Computed values

[DFT-r2SCAN] Si_3≡Si• defect near the interface of the HfO₂/SiO₂/Si(001) stack, 0.6 Å into the Si from interface 4, the lower (001) face of Si against SiO2, total charge 0, reaction: Si-H + H2O → Si-OH + H2 (remark: one path at one site in one model; an end point may not be fully relaxed; the path dips below its start; not checked against measurements): initial state (IS) energy with the noninteracting neutral passivated defect and H₂O gas molecule as the reference = 0.23 eV
[DFT-r2SCAN] C₃-back-bonded Si dangling bond near the polar-face interfaces of nitrided SiO₂ with 4H-SiC, 0.7 Å into the 4H-SiC from interface 1, the Si face, (0001), of 4H-SiC against nitrided SiO2, total charge 0, reaction: Si-H + H2O → Si-OH + H2 (remark: one path at one site in one model; not checked against measurements): initial state (IS) energy with the noninteracting neutral passivated defect and H₂O gas molecule as the reference = 0.25 eV, energy at the top of the reaction barrier, taking the isolated uncharged passivated site plus H₂O in vacuum as zero = 1.62 eV, final-state energy E_FS measured from the neutral passivated site and gas-phase H₂O at infinite separation = -1.02 eV
[HISS] Si_2O≡Si dangling bond near the Si(001)/SiO₂ interface, 1.2 Å into the Si from interface 1, total charge 0, reaction: Si-H + H2O → Si-OH + H2 (remark: one path at one site in one model; not checked against measurements): initial state (IS) energy with the noninteracting neutral passivated defect and H₂O gas molecule as the reference = -0.34 eV, energy at the top of the reaction barrier, taking the isolated uncharged passivated site plus H₂O in vacuum as zero = 1.13 eV
[DFT-HSE06] a Si dangling bond (backed by three O) near the interface of SiO2 on Si0.75Ge0.25(001) strained to Si, 3.6 Å into the amorphous SiO2 from interface 2, total charge 0, reaction: Si-F + H2O → Si-OH + HF (remark: one path at one site in one model; not checked against measurements): initial state (IS) energy with the noninteracting neutral passivated defect and H₂O gas molecule as the reference = -0.05 eV, energy at the top of the reaction barrier, taking the isolated uncharged passivated site plus H₂O in vacuum as zero = 1.26 eV
[DFT-HSE06] •Ga≡N3 defect near the Al₂O₃/Al₀.₂₅Ga₀.₇₅N(0001) interface, 0.9 Å into the Al0.25Ga0.75N from interface 1, the Ga face, (0001), of Al0.25Ga0.75N against Al2O3, total charge 0, reaction: Ga-H + H2O → Ga-OH + H2 (remark: one path at one site in one model; not checked against measurements): initial state (IS) energy with the noninteracting neutral passivated defect and H₂O gas molecule as the reference = 0.68 eV, energy at the top of the reaction barrier, taking the isolated uncharged passivated site plus H₂O in vacuum as zero = 1.50 eV